Calculated properties

Task: estimate the r2SCAN result for the (021) surface of WAl4 [Cm].
Answer: E$_{surf}$ 1.56 J m-2

Q: What does r2SCAN+rVV10 give for a neutral Ag vacancy in RbAg3Te2 [C2/m] (Ag-rich)?
A: The formation enthalpy is 0.39 eV.

Task: estimate the r2SCAN result for Al$_{2}$SiSe [I$\bar{4}$2d, No. 122].
Answer: average volume per atom 23.4 Å^3/atom

Q: What does r2SCAN give for the (2 1 1) face of Ti$_{6}$PtBi [Pm$\bar{3}$, No. 200]?
A: The WF is 3.69 eV.

Q: What does HSE06 give for LaSi$_{2}$P$_{6}$ [Cmc2$_{1}$, No. 36]?
A: The calculated direct gap E$_{g}$^dir is 1.44 eV.

Q: What does r2SCAN+rVV10 give for LuCuO$_{2}$ [R$\bar{3}$m, No. 166]?
A: The elongation of the Wulff polyhedron is 1.43, the equilibrium crystal shape (ECS) flatness is 1, the fraction of the Wulff shape covered by the predominant {hkl} family is 78 %, the Wulff-averaged surface energy is 1.127 J m-2, the formation energy of a 5 nm nanoparticle is -2.460 eV/atom and the sphericity of the Wulff shape is 0.86.

Task: estimate the r2SCAN+rVV10 result for Sc$_{4}$BSe$_{3}$ [R$\bar{3}$m, No. 166].
Answer: shear modulus of elasticity 46 GPa and tensile modulus 117 GPa

Q: What does r2SCAN give for Ag$_{2}$BeSiTe$_{4}$ [I$\bar{4}$, No. 82]?
A: The mass density is 5.64 g cm⁻³, the E$_{compound}$ − E$_{competing}$ phases is -1 meV atom⁻¹ and the cohesive energy is 3.11 eV/atom.

Task: estimate the PET-MAD, on structures that it relaxed and DFT didn't result for the (0 0 1) face of Zr$_{5}$NiSb$_{9}$ [P4/n, No. 85] (remark: on (001), next to Sb and Zr).
Answer: machine-learned force field (MLFF) energy of side-by-side H$_{2}$ dissociation products at MLFF-optimized geometries 0.62 eV

Q: What does r2SCAN give for Dy$_{2}$Fe$_{17}$C$_{3}$ [R$\bar{3}$m, No. 166] (remark: 4f moments left out)?
A: The largest atom-resolved magnetic moment is 3.00 μ_B, the magnetic polarization J is 1.78 T, the Fermi-level spin polarization magnitude is 37 % and the lowest energy among non-FM spin configurations, referenced to FM is 137 meV per magnetic atom.

Task: estimate the r2SCAN result for Ruddlesden-Popper Sr3Cr2O7 [I4/mmm].
Answer: net magnetic moment μ 0.00 μB/atom

Q: What does optB86b-vdW give for Na2PtSe2 [Cmc21]?
A: The ΔE$_{f}$ is -0.81 eV/atom.

Task: estimate the PBEsol result for Mo$_{3}$Al$_{2}$Si$_{4}$ [C2, No. 5].
Answer: shear modulus of elasticity 143 GPa and tensile modulus 347 GPa

Task: estimate the r2SCAN+rVV10 result for Ba$_{2}$Hg [I4/mmm, No. 139].
Answer: shear modulus of elasticity 9 GPa and tensile modulus 24 GPa

Q: What does HSE06 give for ReP$_{4}$ [P$\bar{1}$, No. 2]?
A: The calculated direct gap E$_{g}$^dir is 0.53 eV and the calculated SOC-corrected band gap is 0.22 eV.

Q: What does r2SCAN give for the (1 0 0) face of ZrNbPd$_{6}$ [P4/mmm, No. 123]?
A: The E$_{surf}$ is 1.74 J m-2.

Task: estimate the r2SCAN result for the (0 0 1) face of NaCuTe$_{2}$ [P4/nmm, No. 129].
Answer: E$_{surf}$ 0.20 J m-2

Q: What does r2SCAN+U give for a H interstitial in Ba$_{2}$Fe$_{6}$O$_{11}$ [Pnnm, No. 58]?
A: The binding energy for single-H insertion is 0.13 eV, the ΔV on adding one H atom is 4.7 Å^3 and the change in total magnetization of the cell upon insertion of one H atom is 1 μ_B.

Q: What does the study of a defect (r2SCAN, against HSE06's band edges) give for a Li interstitial in NiAs-type BaO?
A: The defect formation energy at mid-gap under the most favorable growth conditions is 0.50 eV and the interstitial formation energy at mid-gap (elemental reference) is 0.23 eV.

Task: estimate the the study of a defect in HSE06 (on r2SCAN's structures) result for Na on Pr's site in KNaPrNbO5 [P4/nmm] (remark: 4f levels left out).
Answer: HSE06 defect acceptor level above the VBM 1.40 eV and deepest defect level from the nearest band edge (HSE06) 1.40 eV

Q: What does HSEsol give for Zn$_{7}$AlSn$_{8}$As$_{16}$ [I$\bar{4}$, No. 82]?
A: The ΔE$_{f}$ is -0.23 eV/atom.

Measurements on SnS2 (P-3m1) find an ionisation energy of 6.54 eV and an electron affinity of 4.16 eV (single crystal, 300 K, slight surface contamination, possible band bending, XPS and IPES).
Task: estimate the HSE06, as a correction to r2SCAN+rVV10 result for the (0001) face of 4H-SnS$_{2}$.
Answer: IP_HSE06 7.21 eV and E$_{vac}$ − E$_{C}$ (HSE06) 5.22 eV

Task: estimate the r2SCAN result for InIr$_{2}$O$_{6}$ [P2$_{1}$/m, No. 11].
Answer: bulk modulus 196 GPa

Task: estimate the r2SCAN+U result for Rb$_{16}$NiFe$_{15}$F$_{48}$ [Fmmm, No. 69].
Answer: calculated E$_{gap}$ 2.89 eV

Task: estimate the r2SCAN+U result for Mg$_{24}$ZnNi$_{7}$O$_{32}$ [Pm$\bar{3}$m, No. 221].
Answer: net magnetic moment μ 0.03 μB/atom

Q: What does HSE06 give for Cu2ZnGeTe2Se2 [C2]?
A: The calculated direct gap E$_{g}$^dir is 0.71 eV and the calculated SOC-corrected band gap is 0.57 eV.

Task: estimate the r2SCAN result for CaZnSi$_{3}$O$_{8}$ [P$\bar{1}$, No. 2].
Answer: net magnetic moment μ 0.00 μB/atom

Q: What does derived from a search for surface states (r2SCAN) give for Cu2GaBSe4 [I-4] (remark: may differ on a face or cut of like energy)?
A: The surface band gap as a percentage of the bulk gap at the semi-local level is 81 %.

Q: What does r2SCAN give for Tb$_{3}$Pt$_{4}$Si$_{4}$ [Immm, No. 71]?
A: The ΔE$_{f}$ is -1.23 eV/atom.

Q: What does r2SCAN give for the (110) surface of NbCoSn [F-43m] (no spin)?
A: The WF is 4.41 eV.

Q: What does r2SCAN+rVV10 give for Ba$_{3}$Y$_{2}$O$_{6}$ [I4/mmm, No. 139]?
A: The ΔE$_{f}$ is -3.30 eV/atom.

Q: What does HSE06 give for ordered Mg$_{0.9375}$Cd$_{0.0625}$B$_{9}$N [R3m, No. 160]?
A: The calculated E$_{gap}$ is 2.32 eV.